Computed values

HfRuRh2In2 (P4mm), partner: GaN(10-10), face: (0 0 1)
functional: r2SCAN
work of adhesion to GaN(101̄0) (r2SCAN): 2.05 J m-2
wetting ratio on GaN(101̄0) (r2SCAN): 0.55